Simulation summary

DFT-r2SCAN gives a sheet of WMoSe3Te (remark: doubtful) an ionisation energy of 5.49 eV.

DFT-PBEsol predicts that a sheet of ordered MoS0.5Se1.5 (remark: doubtful) has an ionisation energy of 5.33 eV.

DFT-PBE predicts that a sheet of In2TaNbP4Cl4 (remark: doubtful) has an ionisation energy of 6.14 eV.

RPBE predicts that a sheet of BiOI (uniaxial strain of +3% parallel to the shortest primitive vector, no Poisson relaxation) has an ionisation energy of 6.17 eV.

HSE06@PBE gives a sheet of Bi3SbTe6 (+1.2% uniaxial strain along the shortest lattice vector) an ionisation energy of 5.56 eV.

DFT-HSE06 gives a sheet of CrOI (remark: not the ground state) an ionisation energy of 5.66 eV.

DFT-PBE predicts that a sheet of BiIn2SbTe6 (+1% uniaxial strain along the shortest lattice vector) (remark: doubtful) has an ionisation energy of 5.21 eV.

HSE06@PBE gives a sheet of WSeTe (+2.4% in-plane biaxial strain) (remark: doubtful) an ionisation energy of 5.48 eV.